Simulation summary

Q: What does r²SCAN+U give for BaCoO₂ in No. 152?
A: The maximum on-site magnetic moment is 2.38 μ_B, the magnetic polarization J is 0.00 T and the lowest energy among non-FM spin configurations, referenced to FM is -74 meV per magnetic atom.

Task: estimate the r²SCAN+U result for β'-Mo₉O₂₆.
Answer: bulk modulus K 99 GPa

Task: estimate the r²SCAN result for BaMgSbF in No. 129.
Answer: volume per atom 26.1 Å³/atom

Q: What does r²SCAN+DMFT at 600 K with a fixed double counting, paramagnetic give for Ti4VGe3 in P-31m (double counting: fixed, bands: r2scan, kelvin: 600)?
A: The DMFT-calculated electronic gap of the paramagnet is 0.0 eV, the DMFT mass enhancement 1/Z is 1.24, the DMFT Sommerfeld coefficient Cel/T per formula unit is 16.6 mJ/(mol K²), the DMFT persistent local moment is 0.25 μ_B and the instantaneous local moment (DFT+DMFT) is 1.824 μ_B.

Q: What does r²SCAN give for Ni2MnGa in I4/mmm?
A: The ρ_calc is 8.38 g/cm^3, the energy relative to competing phases is -38 meV atom⁻¹, the E_coh per atom is 4.23 eV per atom and the density of states at the Fermi energy is 0.35 per eV per atom.
In experiments on Ni2MnGa (L21, Fm-3m), the density is 8.13 g/cm³ (293 K, X-ray density from cell 5.827 A, X-ray diffraction).

Task: estimate the r²SCAN result for the (10-11) surface of Ti2GaC MAX phase in P63/mmc.
Answer: specific surface energy 2.22 J m⁻²

Task: estimate the r²SCAN+rVV10 result for the (1 0 0) facet of P₂O₃F₄ in No. 63.
Answer: specific surface energy 0.11 J m⁻²

Task: estimate the r²SCAN result for RbBaCoH₆ in No. 216.
Answer: ΔEf -0.45 eV per atom